{"formula": "(001) lacunar spinel V4GeSe8 surface", "case": "15.1 Å thick film", "xc": "PBEsol", "γ_surf [J/m²]": 0.35}
{"formula": "InNa4Br5", "case": "(100)-cut slab, thickness ≈ 14 Å, indexed as {310} in the underlying cubic cell, Ag substituted for the outermost Na", "xc": "HISS", "electron affinity [eV]": 2.83}
{"formula": "ZrPt5Zn4", "sg": "P4/mmm", "case": "(110) surface, 6.1 Å film", "xc": "LDA", "remark": "doubtful", "near-Fermi-level density of states (DOS, window half-width ≈ 0.2 eV) [states/eV per atom]": 0.371}
{"formula": "WSnAl2O8", "sg": "Cm, no. 8", "case": "neutral Al monovacancy (VAl) (site 2 of 2), supercell of 36 atoms", "xc": "PBEsol", "maximum local spin moment [μ_B]": 0.374}
{"formula": "ZnBi2F8", "sg": "C2/m", "xc": "HLE16", "average electron effective mass [mₑ]": 1.43}
{"formula": "(010) VNb2Ta3C6 surface", "sg": "C2/m, no. 12", "case": "14.0 Å thick film", "xc": "r2SCAN+SOC", "remark": "doubtful: it includes the strain energy of another functional's geometry", "γ_surf [J/m²]": 3.35}
{"formula": "Cu3CaSe3", "sg": "R-3, no. 148", "case": "substitutional Sc on the Ca site (ScCa), 1-in-4 replacement", "xc": "r2SCAN", "unit-cell edge length a [Å]": 6.896, "length of lattice vector c [Å]": 20.12, "average distance from the impurity site to the 6 nearest atoms [Å]": 2.783, "per-atom volume change ΔV/V0 [%]": -2.526}
{"formula": "Ni4PtPdB2", "sg": "Amm2, no. 38", "xc": "r2SCAN", "volume [A^3/atom]": 10.3}